Computed values

1. amorphous In-Ga-Zn oxide (In:Ga:Zn = 1:3:2), O atom (bonded to 1 In, 1 Ga and 2 Zn; 2.92 Å from the defect) at interstitial H (charge -1; as a hydroxyl; nearest metals Ga at 2.4 Å, Zn at 2.4 Å, In at 2.7 Å, Ga at 3.0 Å and Ga at 3.0 Å): DFT-r2SCAN (remark: not checked against measurements; a learned potential made the glass; metals trap two of the electrons, and in HSE06 such forms are almost never as stable as charge +1; without the cell's charged background, about 0.2 eV higher per unit of positive charge; with the core hole its sign may differ) initial-state oxygen 1s core-electron binding energy minus its mean value in the film without defects 0.30 eV, O 1s binding energy shift in the initial-state approximation, relative to the same atom without the defect 0.01 eV
2. RuCp2 adsorbed on fluorinated rutile GeO2(110), with 5.6 terminal F and 5.6 bridging F per nm², associative (non-dissociative) adsorption at 0.93 nm⁻²: RPBE-D3//r2SCAN+rVV10 (remark: not checked against measurements; the gap nearly closes, so it's sensitive to the cell and method; depends on the slab's thickness) adsorption energy, negative when adsorption is favourable -1.09 eV
3. a-InGaZnO$_4$ (cooling rate 3 K/ps), In atom (bonded to 5 O; 2.94 Å from the defect) at interstitial H (charge +1; as a hydroxyl; nearest metals Zn at 2.3 Å, Zn at 2.4 Å, Zn at 2.5 Å, Ga at 2.6 Å and In at 2.9 Å): LAK on r2SCAN geometries (remark: such values missed their lab check, which had only other elements; a learned potential made the glass; includes a lasting rearrangement of the glass) C_Q(¹¹⁵In) 370 MHz
4. adsorbed N$_2$ on clean GaAs(110), associative (non-dissociative) adsorption at 0.74 nm⁻²: r2SCAN+rVV10 (remark: this method missed its lab check) adsorption energy, negative when adsorption is favourable -0.18 eV
5. hydroxylated α-Al$_2$O$_3$(0001) with a bridging OH density of 15.3 nm⁻², band of the Hf-O stretch of OH bonded to Hf (mixed with the symmetric Al-O stretch of OH bonded to two Al and Hf; one mode per cell) at the reacting site after the step O-HfCl3* + H2O → O-HfCl2(OH)* + HCl (earlier: HfCl4 binds at O-H and loses Cl as HCl), cell area 1.4 nm²: r2SCAN+rVV10 (remark: not checked against measurements; the product may have lower forms; less sure, as it couples to atoms that were held) IR band intensity per simulation cell (electric field along the surface normal) 25 km/mol
6. baddeleyite (zirconium oxide), Ru at the Zr position (RuZr), charge -1, spin 1/2, about C1 symmetry, nucleus: O with 3 Zr at 2.14 to 2.26 Å and 1 Ru at 2.16 Å, 2.16 Å from the atom with the most spin: r2SCAN on HSE06 geometries ¹⁷O NQCC -2.34 MHz, Voronoi spin population of the atom 0.023 electrons
7. amorphous InGaO_x (In/Ga = 2/1), O atom (bonded to 2 In and 2 Ga; 3.41 Å from the defect) at an O vacancy (charge 0; the missing O was bonded to 4 In; nearest metals In at 1.7 Å, In at 1.9 Å, In at 2.3 Å, In at 2.4 Å and Ga at 3.5 Å): LAK on r2SCAN geometries (remark: such values missed their lab check; a learned potential made the glass; it may ionize in a larger cell; the sign means little, as η is near 1) ¹⁷O NMR quadrupolar coupling parameter C_Q 3.18 MHz
8. short-circuited Mo(110)/ZrO$_2$(001)/Mo(110) capacitor with a polar Pca2_1 film, 8 cation planes thick, bcc Mo strained to fit the film, abrupt single-domain model, polarization counted from cubic fluorite, with 1/2 O removed and 1/2 F added for each outermost cation at its top interface, polarized toward the top interface, planes counted from the interface that the polarization points away from: r2SCAN+rVV10 (remark: not checked against measurements) local density of states at the Fermi energy in cation plane 1 0.088 per eV per cation, local density of states at the Fermi energy in cation plane 2 0.0053 per eV per cation, local density of states at the Fermi energy in cation plane 3 0.00027 per eV per cation, local density of states at the Fermi energy in cation plane 4 2.6e-05 per eV per cation, local density of states at the Fermi energy in cation plane 5 5e-05 per eV per cation, local density of states at the Fermi energy in cation plane 6 0.00065 per eV per cation
9. CH$_2$C(O)CHC(CH$_2$)O on Ir(100): r2SCAN+rVV10//rev-vdW-DF2 (remark: the same calculation in rev-vdW-DF2 missed its lab check) ΔE$_{form}$ with CH$_4$, H$_2$O and H$_2$ gases as the energy reference 4.05 eV
10. rearranged form of α-cristobalite SiO2(101) with NH2, after adsorbing 3.7 HF per nm², reaction HF(g) → HF(surface, split or whole), 1.63 nm² cell: rev-vdW-DF2//r2SCAN+rVV10 (remark: not checked against measurements; the surface is metastable, as it has a lower form) mean ΔE$_{rxn}$ from zero up to this coverage -1.12 eV, average reaction energy from 2.5 per nm² to this coverage -1.02 eV
11. C(100)-(2×1):H diamond with one H per dimer C, etch step (*C)2(*CH)CH + HF(g) → (*C)2CHF + *CH2 (HF breaking the C-C dimer bond), 1.01 nm² surface cell: transition-state theory on rev-vdW-DF2//r2SCAN+rVV10 (remark: r2SCAN+rVV10 missed its lab check on barriers) log₁₀[r(1 Torr, 25 °C)/s⁻¹] for reaction from the gas phase (r per free site) -37.3, log₁₀[r(1 Torr, 250 °C)/s⁻¹] for reaction from the gas phase (r per free site) -19.7, log₁₀[r(1 Torr, 600 °C)/s⁻¹] for reaction from the gas phase (r per free site) -10.3, log10 of the elementary-step rate constant in s⁻¹ from the adsorbed state at T = 25 °C -30.6
12. MoO$_2$I$_2$(a) → MoOI$_2$(a) + O(a) on the Mo(321) surface with a preadsorbed hydrogen density of 10.8 atoms/nm², surface cell area 1.11 nm²: harmonic transition-state theory on rev-vdW-DF2 (remark: this method missed its lab check on clean surfaces' barriers; the layer rearranges into a higher form than its reference, and a lower one may exist; may be too fast, as any rise to the separated fragments isn't counted) log10 γ (reaction probability per gas-phase collision with the surface, no blocking by the layer, 300 °C) 0.0
13. Si(100)-(2×1), with one H on each dimer atom, band of the skeletal bend at N bonded to two C and Hf (mixed with the skeletal bend at Hf bonded to three N and Si; the 2nd highest in wavenumber of 3 such; one mode per cell) at the reacting site after the step Si-H* + Hf(NEt2)4 → Si-Hf(NEt2)3* + HNEt2, 1.2 nm² cell: DFT-PBEsol (remark: the product may have lower forms) harmonic vibrational frequency 465 1/cm
14. gas-phase ligand exchange Ti(N(CH3)2)4 + Al(CH3)2Cl → Ti(N(CH3)2)3Cl + Al(N(CH3)2)(CH3)2: transition-state theory with Eckart tunneling on PBE0-D3(BJ)//ωB97X-D3(BJ) (remark: not checked against measurements; a lower saddle may exist; overstated, as the saddle lies below the reactants) decadic logarithm of the reaction rate constant in cm³ per molecule per second at 100 °C in the high-pressure limit -9.6, decadic logarithm of the reaction rate constant in cm³ per molecule per second at 200 °C in the high-pressure limit -9.7, decadic logarithm of the reaction rate constant in cm³ per molecule per second at 300 °C in the high-pressure limit -10.5, decadic logarithm of the reaction rate constant in cm³ per molecule per second at 400 °C in the high-pressure limit -11.3
15. As_2O≡Ga• centre near the interface of Al$_2$O$_3$ on cation-terminated In$_{0.5}$Ga$_{0.5}$As(001), 0.5 Å into the In0.5Ga0.5As from interface 1, the upper cation-terminated (001) face of In0.5Ga0.5As against Al2O3, total charge 0, reaction: Ga-H → bare Ga + H on a nearby anion: DFT-HSE06 (remark: one path at one site in one model; not checked against measurements) forward activation energy 1.24 eV, activation energy of the reverse reaction 0.36 eV, total-energy change from initial to final state 0.87 eV
16. polar orthorhombic (Pca21) Hf0.5Zr0.5O2 with Ge on 3.12% of the cation sites and Ce on 3.12% of the cation sites, stress-free, one quasi-random Hf15Zr15GeCeO64 cell, uniform polarization reversal with oxygen crossing the cation planes, through Pbcm: DFT (LDA) (remark: not checked against measurements) ΔE$_{sw}$ (switching barrier) 145.3 meV per formula unit, energy of the switched state relative to the initial state, with the dopant sites unchanged 2.4 meV per formula unit, spontaneous polarization P$_s$ (half the switched charge along c) 71.3 μC cm⁻²